Calculated properties

MnNbF8 in Cmmm; r2SCAN+U+rVV10; calculated minimum vertical gap between the valence and conduction bands: 2.63 eV
Cs2AuAs in Cmcm; HSE06; calculated minimum vertical gap between the valence and conduction bands: 1.57 eV
Ba3ZrO5 in Immm; HSE06; calculated minimum vertical gap between the valence and conduction bands: 4.19 eV; calculated density: 5.99 g cm⁻³; formation energy ΔEcp relative to the most competing phases: 58 meV atom⁻¹
Cs₃Zn₄Sb₅O₁₈ in P-1; HSE06; calculated minimum vertical gap between the valence and conduction bands: 3.76 eV
K₄CuO₄ in I-42m; r²SCAN; calculated minimum vertical gap between the valence and conduction bands: 1.19 eV
PtBr₂ in Pnnm; HSE06; calculated minimum vertical gap between the valence and conduction bands: 2.58 eV
Cs₃EuI₅ in I4/mcm; PBE; calculated minimum vertical gap between the valence and conduction bands: 1.18 eV
CaBeH₄ in I4₁/a; HSE06; calculated minimum vertical gap between the valence and conduction bands: 4.65 eV
PbNiF₆ in R-3; HSE06; calculated minimum vertical gap between the valence and conduction bands: 2.93 eV
LaHgAlTe₄ in I222; HSE06; calculated minimum vertical gap between the valence and conduction bands: 1.21 eV
CuMn₂F₆ in P2₁/c; r2SCAN+U; calculated minimum vertical gap between the valence and conduction bands: 0.84 eV
NiAs-type BaO in P63/mmc; HSE06; calculated minimum vertical gap between the valence and conduction bands: 3.84 eV; vs experiment: BaO (NaCl type, Fm-3m): smallest direct gap 3.98 eV (single crystal, 2 K, direct gap at X point)
Cs₄SrMnSe₄ in I222; PBE; calculated minimum vertical gap between the valence and conduction bands: 1.64 eV
Zn(SCN)2 in I-4; HSE06; calculated minimum vertical gap between the valence and conduction bands: 5.47 eV
BaMg2Si2O7 in C2/c; HSE06; calculated minimum vertical gap between the valence and conduction bands: 6.50 eV; calculated density: 3.67 g cm⁻³; formation energy ΔEcp relative to the most competing phases: 0 meV atom⁻¹
γ-SnF2 in P41212; HSE06+D3; calculated minimum vertical gap between the valence and conduction bands: 4.91 eV; calculated density: 4.81 g cm⁻³; formation energy ΔEcp relative to the most competing phases: -13 meV atom⁻¹; vs experiment: SnF2 (monoclinic, C2/c): density 4.875 g/cm³ (single crystal, 293 K, X-ray)
chalcopyrite ZnSnP₂ in I-42d; r2SCANh; calculated minimum vertical gap between the valence and conduction bands: 1.80 eV; calculated density: 4.54 g cm⁻³; formation energy ΔEcp relative to the most competing phases: -27 meV atom⁻¹; vs experiment: band gap 1.66 eV, density 4.527 g/cm³ (chalcopyrite, X-ray)
NaHg₂O₂I in Cccm; HSE06; calculated minimum vertical gap between the valence and conduction bands: 3.45 eV
NiFeVO4 in Pnma; r2SCAN+U; calculated minimum vertical gap between the valence and conduction bands: 1.39 eV
AuTeBr₇ in P-1; HSE06; calculated minimum vertical gap between the valence and conduction bands: 1.98 eV
Rb₂GeTe₅ in I4/mcm; HSE06; calculated minimum vertical gap between the valence and conduction bands: 0.76 eV; bandgap calculated with spin–orbit coupling (SOC): 0.70 eV
BaZnOS in Cmcm; HSE06; calculated minimum vertical gap between the valence and conduction bands: 3.69 eV
LiCuGa₂Se₄ in Pc; HSE06; calculated minimum vertical gap between the valence and conduction bands: 2.23 eV
TlSrHfF₇ in Cmcm; HSE06; calculated minimum vertical gap between the valence and conduction bands: 6.85 eV